Computed values

Q: What does PBEsol+SOC give for Sc4IrCo in P4/mmm?
A: The net spin moment is 0.1 μB per atom.

Q: What does DFT-r2SCAN give for Fe6PtPd in Cm (remark: doubtful: it relaxed to a cell whose proportions differ from the given one's by over 8%)?
A: The net spin moment is 2.3 μB per atom.

Q: What does PET-OMAD-S (machine-learned potential) give for LiGe2P3 in Imm2, no. 44?
A: The formation energy is -0.2 eV per atom.

Q: What does DFT-r2SCAN give for InGa3P2Sb2 in Cmm2, no. 35 (uniaxial strain ∥ [100]: +3%)?
A: The lattice parameter a is 8.558 Å, the b-axis length is 8.355 Å, the unit-cell edge length c is 5.843 Å, the ρ_calc is 5.004 g/cm3, the average nearest-neighbor distance ⟨d_NN⟩ is 2.505 Å and the shortest bond length from Sb to its first coordination sphere is 2.615 Å.

Q: What does DFT (LDA) give for naphthalene (C10H8) in P21/c, no. 14 (under 1.5 GPa pressure)?
A: The CBM effective mass is 2.98 m_0.

Task: estimate the r2SCAN+D3(BJ) result for C13H6Se12 in P-1 (on the lattice of C13H6S12).
Answer: calculated bandgap energy 0.0 eV

Task: estimate the DFT-r2SCAN result for Ni5Si in Cmmm, no. 65 (ferromagnetic (100) sheets with alternating magnetization).
Answer: net spin moment 0.0 μB per atom

Q: What does rVV10 give for MgMoO4 in C2/c?
A: The formation energy is -2.5 eV per atom.
In experiments on MgMoO4 (C2/m), the formation enthalpy is -329.9 kcal/mol (298 K).

Task: estimate the DFT-r2SCAN result for Cd2Mg2SeTe3 in P3m1.
Answer: compression modulus 41 GPa

Task: estimate the optB86b-vdW result for Nb3Mo3SnGe in R3.
Answer: formation energy -0.2 eV per atom

Q: What does PET-MAD-S 1.6 (machine-learned potential) give for Sn3Mg2Se2Te3 in Immm, no. 71 (under biaxial strain of +1.5% in the (001) plane)?
A: The total energy per atom referenced to zero strain is 3.284 meV/atom and the average in-plane stress (tensile positive) is 1.229 GPa.

Q: What does EAM (force field) give for Ta3W2Mo3 in Imm2?
A: The volume is 17 Å3/atom.